{"compound": "As4Bi4GaIn7", "space_group": "Pm", "system": "in the unit cell of In7GaAs4Sb4", "method": "r2SCAN meta-GGA", "mean nearest-neighbour distance [angstrom]": 2.660, "avg. NN distance at the Bi site (4 neighbors) [angstrom]": 2.817}
{"compound": "Bi2LaY", "space_group": "P4/mmm", "method": "DFT (PBEsol)", "B_0 [GPa]": 55}